Computed values

Within r²SCAN+rVV10, a free-standing (0001) film of 4 cation layers cut from hexagonal (P-3m1) La2O3 (indexed on a 3.9 × 3.9 × 6.1 Å cell, 2×2 cell, with 2 × (O added as a peroxide) on each face per 53 Å² cell) (remark: not checked against measurements) is found to have an average metal–oxygen bond distance for surface O bonded to 3 cations of 2.35 Å and a mean QTAIM charge of surface O with 3 nearest-neighbour cations of -1.37 e.

Within r²SCAN+rVV10, a free-standing (-201) film of 6 cation layers cut from θ (C2/m) Al2O3 (indexed on a 11.8 × 2.9 × 5.6 Å cell, 2×1 cell, with 2 H2O taken up on each face per 41 Å² cell) (remark: not checked against measurements) is found to have an average metal–oxygen bond distance for surface O bonded to 3 cations of 1.81 Å, a mean QTAIM charge of surface O with 3 nearest-neighbour cations of -1.67 e, an average bond length d_avg between surface OH and its 1 coordinating cation of 1.71 Å, an average Bader charge of surface OH bonded to 1 cation of -0.83 e, a mean surface M–(μ_3-OH) distance of 1.98 Å and an avg. OH Bader charge (at the surface, bound to 3 cations) of -0.85 e.